Simulation summary

[MS0] ordered Mg0.5Zn0.5La2 (space group #123): density of states within about 0.4 eV of the Fermi level = 1.160 states/eV per atom
[r2SCAN+rVV10] GaAl5As3Sb3 (space group Pm), Ti substituting for Al (site 2 of 5), 1 in 20: calculated widest gap near the Fermi level = 0.596 eV, calculated gap between filled and empty levels = 0.596 eV
[HSEsol] Ge3 N4 O3 Y2 (space group #113), (1 0 0) facet, 3.9 Å film: ionization potential = 5.3 eV
[HSE06 hybrid DFT] NiSb2O6 (space group P42/mnm), (100) surface, 9.3 Å film: largest spin moment on one atom = 1.757 μB
[PET-OMat-S (machine-learned potential)] Fe1 Ga3 Sc3 Sn2 (space group #189), point defect Fe_Ga^×, 27-atom cell, from the pure elements: formation energy = 0.8 eV
[r2SCAN+rVV10] TlMnSbI6 (space group P312): hole mass (harmonic mean over directions) = 0.909 m_e, largest spin moment on one atom = 4.639 μB
[r2SCAN meta-GGA] BaPt2In (space group P63/mmc), (11-20) surface, 11.6 Å film: mean distance to the nearest neighbour = 2.816 Å, distance between the film's outermost nuclei = 10.12 Å, shortest distance between two atoms = 2.688 Å
[HSE12] Fe2 S2 Tl1 (space group #139), point defect Ni_Fe, 1 in 10: density of states within about 0.4 eV of the Fermi level = 0.219 states/eV per atom
[r2SCAN meta-GGA] Ir3 La2 Mn1 (space group #166): lattice constant a = 5.646 Å, lattice constant c = 12.45 Å
[HSE06 hybrid DFT] Bi2 O9 Si3 (space group #176): calculated widest gap near the Fermi level = 5.259 eV, calculated gap between filled and empty levels = 5.259 eV
[r2SCAN meta-GGA] Au1 Ca1 La1 Sn1 (space group #216), point defect Ca_Sn^×, 32-atom cell: calculated gap between filled and empty levels = 0.000 eV
[rigid-ion Morse (force field)] Ca1 O2 Zn1 (space group #62): volume = 12 Å³ per atom
[HSE06 hybrid DFT] Zr3AlC2 MAX phase, point defect Ti_Zr (3-fold site), 1 in 24: density of states within about 0.4 eV of the Fermi level = 0.219 states/eV per atom
[DFT (PBEsol)] rhombohedral iron chlorine boracite: largest spin moment on one atom = 3.443 μB
[r2SCAN+D3(BJ)-ATM] O1 Zr2 (space group #136): density of states within about 0.4 eV of the Fermi level = 0.510 states/eV per atom
[HISS] I1 S1 Y1 (space group #59) (remark: doubtful): hole mass (harmonic mean over directions) = 0.548 m_e
[HSE06 hybrid DFT] BaLaTe2 (space group R3m), neutral La-on-Ba antisite, 28-atom cell, from the pure elements (remark: doubtful: it includes the strain energy of another functional's geometry): formation energy = 0.6 eV
[r2SCAN meta-GGA] Cd1 Pb1 Se4 Sn2 (space group #10), point defect Sn_Cd^×, 32-atom cell, from the pure elements: formation energy = 0.3 eV
[DFT-LDA] CdSe (cadmium selenide) (space group #136) (remark: doubtful: it includes the strain energy of another functional's geometry): formation energy = -0.5 eV per atom [measured: CdSe (α, P63mc): formation enthalpy -146.2 kJ/mol (298.15 K, vapour pressure)]
[HSE06+D3] Ga6 Se1 Te5 (space group #8), 2D sheet, 1 layer: calculated band gap = 2.2 eV
[DFT (PBEsol)] TaW3Mo4 (space group Immm): elastic Debye temperature = 398.0 K
[HISS] ordered Hg0.5Zn0.5S0.75Te0.25 (space group #156), (11-20) facet, 10.1 Å film (remark: doubtful: it includes the strain energy of another functional's geometry): surface energy = 0.1 J/m²
[DFT-LDA] Ag1 In1 Ni2 (space group #164), (10-10) facet, 10.2 Å film (remark: doubtful: it includes the strain energy of another functional's geometry): surface energy = 1.6 J/m²
[r2SCAN meta-GGA] ordered In0.5Al0.5S (space group #12), (1 1 0) facet, 15.2 Å film: ionization potential = 5.0 eV